Relaxed structures from a DFT study of cleavage through a sheet of interstitial H in the (110) plane of InP (F-43m); 4.05 H per nm² or 1 per primitive cell of the plane, neutral cell, cut between atomic planes 2.09 Å apart, with In and P outermost on both sides

They can include metastable forms, forms that only their symmetry keeps from distorting, and reference structures, such as a clean host or a free molecule. Many lattices were held, and may come from another functional. Learned potentials proposed many of the starting structures, and made any amorphous part.

A periodic cell of the crystal with a sheet of the guest (1 H, 7 In and 7 P atoms, net moment 1 μB), relaxed in r2SCAN with its height free:
15
Lattice="4.1764 0 0 0 5.9063 0 -2.0882 -2.9532 14.6622" pbc="T T T"
In 2.088 2.948 1.06
P 0 4.429 1.053
In 0 0 3.151
P 2.088 1.477 3.152
In 2.088 2.957 5.24
P 0 4.432 5.241
In 0 0.004 7.328
P 2.088 1.478 7.327
P 0 -1.476 9.415
In 2.088 2.953 9.417
In 0 -0.005 11.507
P 2.088 1.476 11.514
P 0 -1.473 13.615
H 2.088 0.004 13.615
In 2.088 2.945 13.615
